Simulation summary

Mn substituting for Ni in L21 MgNi₂Sb (1 of 16 replaced) was studied in HSE06, where its electronic density of states near the Fermi level (within about 0.4 eV) equals 0.289 states/eV per atom, its spin polarization near the Fermi level equals 1.30 %, its net spin magnetization integrated over the cell equals 4.538 Bohr magnetons and its largest atomic spin magnetic moment equals 4.143 Bohr magnetons.